When orthorhombic CsInSe in Cmcm is calculated with PET-MAD-S 1.6 (machine-learned potential), the lowest q = 0 optical phonon frequency ν<sub>opt</sub> (minus sign if imaginary) is 34.34 cm-1.

We ran DFT (PBEsol) on tetragonal YNiHgGe<sub>2</sub> in I-4m2 and found that its lowest q = 0 optical phonon frequency ν<sub>opt</sub> (minus sign if imaginary) is 26.42 cm-1.